Computed values

| compound | case | method | remark | non-dissociative adsorption energy (negative if bound) [eV] |
|---|---|---|---|---|
| methylated amorphous SiO$_2$ with 2.8 Si-CH$_3$/nm² and 1.4 OH/nm² (model of SiOCH) | Ge2H6 adsorbed, lateral cell area: 1.45 nm² | optB88-vdW//r2SCAN+rVV10 | not checked against measurements; one patch of a glass that a learned potential made; the slab may have a lower form | -0.61 |